Calculated properties

According to r²SCAN+rVV10, AgZr₄Se₈ [R3̄m] has a shear modulus μ of 18.9 GPa, an elastic modulus of 49.4 GPa, a Poisson's ratio of 0.30, a crystal density of 5.56 g/cm^3, a bulk modulus B of 36.8 GPa and a universal anisotropic index of 4.6.
At the r²SCAN level, MgB₄ (magnesium tetraboride) [Pnma] shows a shear modulus μ of 120 GPa, an elastic modulus of 289 GPa, a Poisson's ratio of 0.21, a crystal density of 2.53 g/cm^3, a bulk modulus B of 162 GPa and a universal anisotropic index of 1.9. Experimentally, it has a density of 2.495 g/cm³ (pycnometry).
At the r²SCAN level, Rb₂Pb₄O₇ [P1̄] shows a shear modulus μ of 18.8 GPa, an elastic modulus of 48.7 GPa, a Poisson's ratio of 0.30, a crystal density of 7.40 g/cm^3, a bulk modulus B of 37.4 GPa and a universal anisotropic index of 2.3.
At the r²SCAN+rVV10 level, InSnS₃ [P3̄1m] shows a shear modulus μ of 10.9 GPa, an elastic modulus of 29.3 GPa, a Poisson's ratio of 0.35, a crystal density of 4.46 g/cm^3, a bulk modulus B of 24.7 GPa and a universal anisotropic index of 53.
According to r²SCAN, Sc₂ZrCu₃Al₃ [Amm2] has a shear modulus μ of 56.9 GPa, an elastic modulus of 146 GPa, a Poisson's ratio of 0.29, a crystal density of 5.05 g/cm^3, a bulk modulus B of 114 GPa and a universal anisotropic index of 2.7.
According to r²SCAN+U, Sr₂NiFeO₆ [Fm3̄m] has a shear modulus μ of 90.2 GPa, an elastic modulus of 224 GPa, a Poisson's ratio of 0.24, a crystal density of 5.72 g/cm^3, a bulk modulus B of 146 GPa and a universal anisotropic index of 0.01.
At the r²SCAN level, YRh₄GaSn₂ [R3̄m] shows a shear modulus μ of 35.3 GPa, an elastic modulus of 97.3 GPa, a Poisson's ratio of 0.38, a crystal density of 9.82 g/cm^3, a bulk modulus B of 120 GPa and a universal anisotropic index of 1.3.
At the r²SCAN level, Ca2Ga3Si [Pmm2] shows a shear modulus μ of 46.5 GPa, an elastic modulus of 110 GPa, a Poisson's ratio of 0.19, a crystal density of 3.96 g/cm^3, a bulk modulus B of 54.6 GPa and a universal anisotropic index of 0.77.